CaHfSb2 (R3m), on the lattice of CaTiSb2 | MACE-MPA-0 (machine-learned potential) (remark: without LO-TO splitting) | highest optical phonon frequency at Γ 202 cm^-1